Relaxed structures from a DFT study of Hf(CH3O) adsorbed on Si-terminated HfSi(210) (axes b < c < a)

They can include metastable forms and reference structures, such as a clean host or a free molecule. Learned potentials proposed many of the starting structures, and made any amorphous part.

A slab (CH3Hf25OSi24), relaxed in rev-vdW-DF2 with the first 20 atoms held:
54
Lattice="11.48 0 0 -4.7718 9.3161 0 0 0 25" pbc="T T F"
Si 0.788 1.233 6
Si 4.815 4.577 6
Si -1.598 5.891 6
Si 2.429 9.235 6
Hf 9.566 1.217 6.156
Hf 3.223 2.393 6.156
Hf 7.18 5.875 6.156
Hf 0.837 7.051 6.156
Hf 6.514 2.595 6.669
Hf 0.172 3.771 6.669
Hf 4.129 7.253 6.669
Hf -2.214 8.428 6.669
Si 4.923 0.411 6.825
Si 8.95 3.754 6.825
Si 2.537 5.069 6.825
Si 6.564 8.412 6.825
Si 2.329 3.303 8.543
Si 7.395 4.618 8.543
Si -0.057 7.961 8.543
Si 5.009 9.276 8.543
Hf 2.301 9.299 8.697
Hf 0.733 1.101 8.769
Hf 4.692 4.591 8.754
Hf -1.646 5.764 8.765
Hf 4.028 1.34 9.241
Hf 1.634 5.969 9.222
Hf 9.181 2.489 9.252
Hf 6.813 7.143 9.259
Si 4.086 7.155 9.319
Si 6.459 2.52 9.398
Si 0.075 3.747 9.356
Si -2.303 8.418 9.351
Si 2.502 7.957 10.979
Hf 2.235 3.329 11.193
Hf 7.374 4.54 11.199
Hf -0.148 7.999 11.207
Hf 4.919 9.151 11.234
Si -0.165 2.056 11.364
Si 4.951 3.328 11.378
Si -2.523 6.73 11.352
Hf 1.6 0.077 11.636
Hf -0.784 4.729 11.637
Hf 6.759 1.169 11.674
Hf 4.339 5.95 11.656
Si 9.031 2.572 12.049
Si 3.989 1.195 12.064
Si 1.627 5.867 12.123
Si 6.678 7.195 12.079
Hf 2.914 8.051 13.534
O 4.052 8.631 14.944
H 10.076 0.887 15.401
H 6.032 8.567 15.511
C 5.119 9.156 15.694
H 4.877 9.121 16.767

A slab (CH3Hf25OSi24), relaxed in rev-vdW-DF2 with the first 20 atoms held:
54
Lattice="11.48 0 0 -4.7718 9.3161 0 0 0 25" pbc="T T F"
Si 0.788 1.233 6
Si 4.815 4.577 6
Si -1.598 5.891 6
Si 2.429 9.235 6
Hf 9.566 1.217 6.156
Hf 3.223 2.393 6.156
Hf 7.18 5.875 6.156
Hf 0.837 7.051 6.156
Hf 6.514 2.595 6.669
Hf 0.172 3.771 6.669
Hf 4.129 7.253 6.669
Hf -2.214 8.428 6.669
Si 4.923 0.411 6.825
Si 8.95 3.754 6.825
Si 2.537 5.069 6.825
Si 6.564 8.412 6.825
Si 2.329 3.303 8.543
Si 7.395 4.618 8.543
Si -0.057 7.961 8.543
Si 5.009 9.276 8.543
Hf 2.301 9.299 8.698
Hf 0.733 1.101 8.769
Hf 4.692 4.591 8.754
Hf -1.646 5.764 8.765
Hf 4.028 1.34 9.241
Hf 1.635 5.969 9.222
Hf 9.181 2.489 9.252
Hf 6.813 7.143 9.259
Si 4.086 7.155 9.319
Si 6.459 2.52 9.398
Si 0.075 3.747 9.356
Si -2.303 8.418 9.351
Si 2.502 7.957 10.979
Hf 2.235 3.329 11.194
Hf 7.374 4.54 11.199
Hf -0.149 7.999 11.207
Hf 4.919 9.151 11.234
Si -0.165 2.056 11.364
Si 4.951 3.328 11.378
Si -2.523 6.73 11.352
Hf 1.6 0.077 11.636
Hf -0.784 4.729 11.637
Hf 6.759 1.169 11.674
Hf 4.339 5.95 11.656
Si 9.031 2.572 12.049
Si 3.989 1.195 12.064
Si 1.627 5.867 12.123
Si 6.678 7.195 12.079
Hf 2.918 8.052 13.534
O 4.069 8.64 14.929
H 10.041 0.927 15.417
H 6.074 8.639 15.407
C 5.144 9.175 15.66
H 4.954 9.072 16.739

A slab (CH3Hf25OSi24), relaxed in rev-vdW-DF2 with the first 20 atoms held:
54
Lattice="11.48 0 0 -4.7718 9.3161 0 0 0 25" pbc="T T F"
Si 0.788 1.233 6
Si 4.815 4.577 6
Si -1.598 5.891 6
Si 2.429 9.235 6
Hf 9.566 1.217 6.156
Hf 3.223 2.393 6.156
Hf 7.18 5.875 6.156
Hf 0.837 7.051 6.156
Hf 6.514 2.595 6.669
Hf 0.172 3.771 6.669
Hf 4.129 7.253 6.669
Hf -2.214 8.428 6.669
Si 4.923 0.411 6.825
Si 8.95 3.754 6.825
Si 2.537 5.069 6.825
Si 6.564 8.412 6.825
Si 2.329 3.303 8.543
Si 7.395 4.618 8.543
Si -0.057 7.961 8.543
Si 5.009 9.276 8.543
Hf 4.687 4.653 8.702
Hf 0.739 1.108 8.764
Hf -1.654 5.756 8.766
Hf 2.305 9.245 8.756
Hf 4.015 1.312 9.226
Hf 1.644 5.994 9.236
Si 6.474 2.496 9.302
Hf 9.201 2.479 9.258
Si 0.079 3.753 9.349
Hf 6.786 7.147 9.253
Si 4.064 7.185 9.409
Si -2.314 8.405 9.357
Si 4.882 3.303 10.959
Hf 2.222 3.326 11.199
Hf 7.301 4.481 11.245
Hf -0.155 7.989 11.195
Hf 4.982 9.193 11.202
Si -0.146 2.064 11.351
Si -2.55 6.712 11.351
Si 2.566 7.975 11.385
Hf 1.603 0.07 11.635
Hf 6.718 1.278 11.619
Hf -0.805 4.721 11.628
Hf 4.377 5.816 11.78
Si 1.565 5.851 12.033
Si 6.66 7.236 12.047
Si 9.047 2.524 12.095
Si 4.015 1.213 12.176
Hf 5.289 3.402 13.427
O 4.455 5.208 13.913
H 2.636 5.764 14.756
C 3.702 5.701 15.03
H 4.073 6.703 15.292
H 3.819 5.034 15.9

A slab (CH3Hf25OSi24), relaxed in rev-vdW-DF2 with the first 20 atoms held:
54
Lattice="11.48 0 0 -4.7718 9.3161 0 0 0 25" pbc="T T F"
Si 0.788 1.233 6
Si 4.815 4.577 6
Si -1.598 5.891 6
Si 2.429 9.235 6
Hf 9.566 1.217 6.156
Hf 3.223 2.393 6.156
Hf 7.18 5.875 6.156
Hf 0.837 7.051 6.156
Hf 6.514 2.595 6.669
Hf 0.172 3.771 6.669
Hf 4.129 7.253 6.669
Hf -2.214 8.428 6.669
Si 4.923 0.411 6.825
Si 8.95 3.754 6.825
Si 2.537 5.069 6.825
Si 6.564 8.412 6.825
Si 2.329 3.303 8.543
Si 7.395 4.618 8.543
Si -0.057 7.961 8.543
Si 5.009 9.276 8.543
Hf 0.759 1.091 8.702
Hf 4.678 4.611 8.763
Hf -1.663 5.782 8.759
Hf 2.299 9.271 8.761
Hf 4.034 1.338 9.247
Hf 9.153 2.498 9.227
Hf 6.794 7.14 9.246
Si 0.067 3.791 9.316
Hf 1.654 6.013 9.255
Si 6.442 2.526 9.362
Si 4.071 7.186 9.352
Si -2.309 8.427 9.393
Si -0.203 2.04 10.981
Hf 2.176 3.299 11.231
Hf 7.365 4.524 11.2
Hf -0.133 7.989 11.194
Hf 4.99 9.176 11.212
Si 4.928 3.318 11.364
Si -2.527 6.728 11.379
Si 2.569 7.989 11.353
Hf 6.738 1.254 11.634
Hf 4.357 5.911 11.626
Hf 1.543 0.139 11.68
Hf -0.759 4.698 11.659
Si 4.01 1.169 12.047
Si 9.07 2.546 12.122
Si 1.617 5.868 12.079
Si 6.659 7.194 12.065
Hf 0.114 2.305 13.538
O 1.26 2.89 14.938
H 3.259 2.923 15.437
H 2.432 4.515 15.421
C 2.32 3.448 15.674
H 2.118 3.355 16.753

A slab (CH3Hf25OSi24), relaxed in rev-vdW-DF2 with the first 20 atoms held:
54
Lattice="11.48 0 0 -4.7718 9.3161 0 0 0 25" pbc="T T F"
Si 0.788 1.233 6
Si 4.815 4.577 6
Si -1.598 5.891 6
Si 2.429 9.235 6
Hf 9.566 1.217 6.156
Hf 3.223 2.393 6.156
Hf 7.18 5.875 6.156
Hf 0.837 7.051 6.156
Hf 6.514 2.595 6.669
Hf 0.172 3.771 6.669
Hf 4.129 7.253 6.669
Hf -2.214 8.428 6.669
Si 4.923 0.411 6.825
Si 8.95 3.754 6.825
Si 2.537 5.069 6.825
Si 6.564 8.412 6.825
Si 2.329 3.303 8.543
Si 7.395 4.618 8.543
Si -0.057 7.961 8.543
Si 5.009 9.276 8.543
Hf 2.301 9.299 8.698
Hf 0.733 1.101 8.769
Hf 4.692 4.591 8.754
Hf -1.646 5.764 8.765
Hf 4.028 1.34 9.241
Hf 1.635 5.969 9.222
Hf 9.182 2.489 9.252
Hf 6.813 7.143 9.259
Si 4.086 7.155 9.319
Si 6.459 2.52 9.398
Si 0.075 3.748 9.356
Si -2.303 8.418 9.351
Si 2.502 7.957 10.98
Hf 2.235 3.329 11.194
Hf 7.374 4.54 11.199
Hf -0.149 7.999 11.207
Hf 4.919 9.151 11.234
Si -0.165 2.057 11.364
Si 4.951 3.328 11.378
Si -2.523 6.73 11.352
Hf 1.6 0.077 11.636
Hf -0.784 4.729 11.637
Hf 6.759 1.169 11.673
Hf 4.339 5.95 11.656
Si 9.031 2.572 12.048
Si 3.989 1.195 12.064
Si 1.627 5.867 12.123
Si 6.678 7.195 12.079
Hf 2.92 8.055 13.534
O 4.077 8.654 14.919
H 10.057 0.947 15.365
H 6.08 8.655 15.402
C 5.153 9.203 15.638
H 4.958 9.132 16.719
